{"formula": "monoclinic hafnia", "sg": "P21/c, no. 14", "case": "Tc at the Hf position, charge -1, spin 1, about C1 symmetry, nucleus: Hf with 7 O at 2.04 to 2.24 Å, 3.33 Å from the atom with the most spin", "xc": "PBEsol on HSE06 geometries", "spin density integrated over the atom's Voronoi cell [electrons]": 0.005}
{"formula": "bare Mo(110)", "case": "C atom (bonded to 3 C, and to Mo of the surface) of intact adsorbed Pt(MeCp)Me3, coverage 0.89 per nm²", "xc": "RPBE ΔSCF on r²SCAN+rVV10 geometries", "remark": "its lab check passed, but had no case like this; partly dissociated, with a bond stretched by over 18%", "C 1s binding energy (referenced to the Fermi level, calibrated to one measured line) [eV]": 284.67}
{"formula": "the reaction SiH3CH3* → SiH2CH3* + H* on Si-terminated PtSi(011) (axes b < a < c) precovered with 7.6 F per nm²", "case": "1.58 nm² cell", "xc": "harmonic transition-state theory on r²SCAN+rVV10//rev-vdW-DF2", "remark": "the same calculation in rev-vdW-DF2 missed its lab check on clean surfaces' barriers; the layer has a lower arrangement that the search missed; the saddle has no imaginary mode on a rigid slab; the surface itself rearranges; counts from the reactant's rearranged layer; the top may be too high, as its layer is in a higher form than the reactant's; may include a further rebuilding of the surface; any barrier to entering the layer is left out", "log10 of the unblocked reaction probability per gas-surface encounter at 300 °C (no blocking by the layer)": -5.1}
{"formula": "dimerized silicon (100)-(2×1) with one Si–H bond per dimer atom", "case": "reaction Si-H* + B(OiPr)3 → Si-B(OiPr)2* + iPrOH (ligand exchange on a hydrogen-ended surface), 1.18 nm² cell", "xc": "r²SCAN+rVV10", "ZPE contribution to E_a (from the adsorbed state) [eV]": 0.01, "change in zero-point energy from the separated reactants to the transition state [eV]": 0.01, "ZPE correction to the pre-reaction adsorption energy [eV]": 0.00, "change in zero-point energy from isolated reactants to isolated products [eV]": 0.05}
{"formula": "adsorbate-free Cu (100) facet", "case": "surface Cu atom (bonded to 8 Cu, and to Xe of the adsorbate; level with the adsorbate-free surface's top heavy atom) beside reacted XeF2 (split into Xe (on Cu) and 2 × F (on Cu)), coverage 0.99 per nm²", "xc": "r²SCAN+rVV10", "remark": "other products may be lower", "Cu-Cu bond length (min) [Å]": 2.46, "upper end of the Cu–Cu bond-length range [Å]": 2.56, "bond length between surface Cu and adsorbate Xe [Å]": 3.10}
{"formula": "adsorbate-free Pt (111) facet", "case": "F atom (bonded to Pt of the surface) of adsorbed atomic F, coverage 0.94 per nm²", "xc": "RPBE ΔSCF on r²SCAN+rVV10 geometries", "remark": "not checked against measurements", "F 1s binding energy shift relative to F bonded to H in gas-phase HF (work function of the adsorbate-free surface added) [eV]": -7.32}
{"formula": "amorphous indium gallium zinc oxide with an atomic ratio of In:Ga:Zn = 3:1:1", "case": "In atom (bonded to 5 O; 2.79 Å from the defect) at an O vacancy with one H 2.7 Å away (charge -1; as H on metal; the missing O was bonded to 4 In; the metals nearest to the vacant site are In at 1.9 Å, In at 2.3 Å, In at 2.6 Å, In at 2.7 Å and In at 2.8 Å)", "xc": "HSE06 on r²SCAN geometries", "remark": "such values missed their lab check, which had only other elements; a learned potential made the glass; it may ionize in a larger cell; metals trap two of the electrons, and in HSE06 such forms are almost never as stable as charge +1", "C_Q(¹¹⁵In) [MHz]": -233}
{"formula": "α-cristobalite SiO2(101) with 4.9 single silanols per nm²", "case": "band of the torsion of OH bonded to Si (one mode per cell) at the reacting site before the step O-HfBr3* + NH3 → O-HfBr2(NH2)* + HBr (earlier: HfBr4 binds at O-H and loses Br as HBr), 1.6 nm² cell", "xc": "GGA-PBEsol", "remark": "not checked against measurements; rough, from few k-points", "in-plane IR intensity per cell (x + y) [km/mol]": 97}
{"formula": "an O vacancy near the interface of SiO2 on Ge(001)", "case": "0.5 Å into the amorphous SiO2 from interface 1, total charge 0, reaction: Si-Ge + H2O → Si-OH + H-Ge", "xc": "RPBE", "remark": "one path at one site in one model; may include a change elsewhere in the stack; more than one step, with one saddle converged; not checked against measurements", "saddle-point energy relative to the neutral site and H2O at infinite separation [eV]": 1.54}
{"formula": "wurtzite ZnS with Cd on 33.3% of the cation sites", "case": "stress-free, one quasi-random Zn32Cd16S48 cell", "xc": "LDA", "remark": "not checked against measurements", "cell parameter a [Å]": 3.847, "c-axis lattice constant [Å]": 6.306}
{"formula": "rutile TiO2 with 1 C for Ti in 16 formula units", "case": "stress-free, space group Cm, the ideal rutile cell's axes a ≤ b", "xc": "GGA-PBEsol", "remark": "the same calculation in r2SCAN+rVV10 missed its lab check; the cell is polar, so this may be a frozen ferroelectric's response; undoped rutile TiO2 comes out much too soft", "frequency of the soft mode polarized along a [cm⁻¹]": 60, "soft-mode frequency ω_s in the b direction [cm⁻¹]": 60, "soft-mode frequency along the c axis [cm⁻¹]": 33, "fractional soft-mode contribution to ε_ion along a": 0.64, "soft-mode fraction of the ionic dielectric constant along b": 0.12, "soft-mode share of the c-axis lattice permittivity": 0.85}
{"formula": "ZrSiO4", "sg": "I41/amd", "case": "N on O's site next to Y on Zr's site, charge 0, spin 1, about Cs symmetry, nucleus: O with 1 Si at 1.63 Å and 2 Zr at 2.15 to 2.30 Å, 2.6 Å from the atom with the most spin, mean of 2 alike", "xc": "HSE06", "principal component of A(¹⁷O) with the smallest absolute value [MHz]": -2.58, "principal component of A(¹⁷O) with the second-largest magnitude [MHz]": -2.72, "principal component of A(¹⁷O) with the largest absolute value [MHz]": -19.7, "core contribution to the ¹⁷O Fermi contact term [MHz]": 4.47}
{"formula": "the reaction HCOOH* → CHOH* + O* on Ru(0001) precovered with 1.3 chd per nm²", "case": "1.59 nm² cell, chd: 1,3-cyclohexadiene", "xc": "optB88-vdW//rev-vdW-DF2", "remark": "not checked against measurements; an adsorbed state may be short-lived; the search may have missed a lower arrangement of the layer", "reaction energy with each species adsorbed separately [eV]": -0.57}
{"formula": "reaction Ir(acac)(CO)2* → Ir(CH3C(O)CHC(CH2)O)(CO)2* + H* on Ir(100)", "case": "acac: acetylacetonate", "xc": "RPBE//rev-vdW-DF2", "remark": "this method puts whole depositions too far uphill", "reaction energy with each species adsorbed separately [eV]": -0.62}
{"formula": "Zn2SnO4 (P4122) with 12.5% of the Zn sites occupied by Ce (3.1×10²¹ cm⁻³)", "case": "periodic array of neutral dopants, site beside 4 O, at the undoped r2SCAN lattice, no spin-orbit coupling", "xc": "r²SCAN", "remark": "the same calculation in HSE06 missed its lab check", "calculated E_g(charged) − E_g(neutral) for the undoped host with as many extra electrons in jellium [eV]": -0.042, "blue shift of the absorption edge of the undoped host at the same electron concentration in jellium [eV]": 1.892, "m*_e,opt of the undoped host at matched carrier density with jellium compensation [mₑ]": 0.585, "unscreened plasma frequency of the undoped host with the same number of electrons in a jellium background [eV]": 2.70}
{"formula": "Mo60Si15C25 with an amorphous structure", "case": "melt-quenched", "xc": "r²SCAN on PBEsol geometries", "remark": "some light atoms bonded to each other; a learned potential made the glass", "approximate molybdenum share of the summed partial densities of states at the Fermi energy [%]": 95, "approximate silicon share of the summed partial densities of states at the Fermi energy [%]": 2, "approximate carbon share of the summed partial densities of states at the Fermi energy [%]": 4}